Calculated properties

- Cu₅NiAl₆ in P2/m: r2SCAN meta-GGA mass density 5.886 g/cm³, nearest-neighbor distance averaged over all atoms 2.519 Å, cell length a 6.563 Å, lattice parameter b 2.922 Å, cell parameter along the c axis 8.329 Å, conventional unit cell angle β 108.0 degrees
- HfZrCuSi₄ in Cmcm, (001)-oriented surface, 9.1 Å thick film: HSE06 hybrid DFT density of states within about 0.2 eV of the Fermi energy 0.345 states/eV per atom
- Mg₂SiO₄ in Fddd, (001)-oriented surface, 10.8 Å thick film: r2SCAN meta-GGA surface energy 1.27 J/m^2
- RuAl₃ in P4₂/mnm, (001)-oriented surface, 9.8 Å thick film: r2SCAN meta-GGA work function 3.96 eV
- HfPdCu in P4/nmm, neutral point defect Hᵢ, pure-element reservoirs, 24-atom supercell: PET-OMAD-S (machine-learned potential) E_f 0.00 eV
- Zr₄P₃S in R3̄m, neutral point defect P_S, 32-site supercell: r2SCAN meta-GGA density of states within about 0.4 eV of the Fermi energy 0.426 states/eV per atom
- TaCrMo₄C₄ in P2/m: HSE12 density of states within about 0.4 eV of the Fermi energy 0.327 states/eV per atom, spin polarization around the Fermi energy -1.15 %, maximum local spin moment 2.570 μ_B, enthalpy of mixing ΔH_mix from the R3̄m end members TaMo₂C₂ and CrMo₂C₂ 9.951 meV/atom
- NaAgZnSnS4 in I-4: DFT-LDA atomic volume 22.3 Å^3/atom
- In₇AlPSb₇ in Pm, point defect Hg_In (site 6 of 7), doped with 14.3% mercury: MS1 density of states within about 0.4 eV of the Fermi energy 0.374 states/eV per atom
- La3In2Ga2 in C2/m, (010) surface, 4.1 Å film: DFT (PBEsol) surface energy 1.03 J/m^2
- Ti6CrGa5 in Immm, (001) surface, 18.0 Å film: r2SCAN meta-GGA surface energy 1.64 J/m^2
- La₂Pd₂Sn in P4/mbm, (100)-oriented surface, 7.8 Å thick film: TM (remark: doubtful: it includes the strain energy of another functional's geometry) surface energy 1.33 J/m^2
- Ca₂BiSbO₆ in R3̄: r2SCAN meta-GGA static dielectric constant κ 23.0
- PdAu₂Zn₆ in C2/m, (100)-oriented surface, 12.5 Å thick film: DFT-LDA density of states within about 0.2 eV of the Fermi energy 0.327 states/eV per atom
- Nb₅WC₂N₄ in Imm2, neutral point defect V_Nb (site 3 of 3), pure-element reservoirs, 24-atom supercell: DFT (PBEsol) E_f 5.37 eV
- MgCd₂Zn₅O₈ in Pm, neutral point defect V_Cd (site 1 of 2), 32-site supercell: PBE0 (remark: doubtful) computed widest gap in the density of states around EF 1.452 eV
- AuGaSe₂ in Cc: HSE06 hybrid DFT computed widest gap in the density of states around EF 1.756 eV, computed HOMO-LUMO gap 1.756 eV
- Mg₆In₂N in Fm3̄m: r2SCAN meta-GGA density of states within about 0.2 eV of the Fermi energy 0.423 states/eV per atom
- NiBi3 in Pnma: DFT (PBEsol) density of states within about 0.4 eV of the Fermi energy 0.519 states/eV per atom
- Bi₂Sb₂S₃Te₃ in C2/m, neutral point defect V_S (6-fold site), 30-site supercell: r2SCAN+D3(BJ) mean outward relaxation of the nearest neighbours around the defect -0.094 Å, greatest distance moved by any host atom 0.113 Å
- CuAl2O4 in Fd-3m, W substituting for Al, 1 in 16: PBEsol+DMFT largest long-lived d-shell local moment in the paramagnetic state 0.964 μ_B, max. d-shell μ_inst 0.987 μ_B
- VWGeSi₃ in Amm2, (010)-oriented surface, 4.5 Å thick film: r2SCAN meta-GGA (remark: doubtful: it includes the strain energy of another functional's geometry) surface energy 2.00 J/m^2
- ordered Ge₀.₃₇₅Si₀.₆₂₅ in I4̄2m, neutral point defect Ge_Si (next to 3 Ge and 1 Si), Ge-rich case, periodic cell with 64 atoms: DFT (PBEsol) E_f 0.02 eV
- Sr₃Ga₂GeSi in C2, point defect Zn_Ge, site fraction 1/5: r2SCAN+D3(BJ) density of states within about 0.4 eV of the Fermi energy 0.316 states/eV per atom
- NbNi₂Si₂ in I4/mmm, neutral point defect Nb_Si, pure-element reservoirs, 25-atom supercell: PET-OMat-S (machine-learned potential) E_f 3.68 eV
- Mn₂FePdNi₂ in P4mm: r2SCAN meta-GGA cell length a 2.791 Å, cell parameter along the c axis 9.902 Å, mass density 8.387 g/cm³, nearest-neighbor distance averaged over all atoms 2.538 Å, shortest interatomic distance d_min 2.498 Å
- MgTiPdIn in P4mm: PET-OMat-S (machine-learned potential) incompressibility 75 GPa
- MnFe₄Ni₁₅ in P4/mmm: DFT (PBEsol) density of states within about 0.4 eV of the Fermi energy 0.850 states/eV per atom, spin polarization around the Fermi energy -42.60 %, VRH shear modulus G 109.2 GPa, E_Hill 281.2 GPa, elastic stiffness c11 311.5 GPa, elastic stiffness c12 175.2 GPa
- Pd₂GeO₆ in C2/m, 2D slab, N = 3 layers: rVV10 computed VBM–CBM gap 1.21 eV
- HfTi₂C₂N in I4mm, (110)-oriented surface, 4.4 Å thick film: HSE06 hybrid DFT computed VBM–CBM gap 0.00 eV
- Fe₂Pt₅Ni₃ in P4/mmm, (110)-oriented surface, 7.6 Å thick film: r2SCAN meta-GGA surface energy 2.25 J/m^2
- Au₄Si, (110)-oriented slab, roughly 8 Å in thickness, outermost Au sites occupied by Cd: DFT (PBEsol) nearest-neighbor distance averaged over all atoms 2.496 Å, vertical distance between the top and bottom atoms 7.484 Å, distance from a substituted site to the nearest host atom in the film 2.755 Å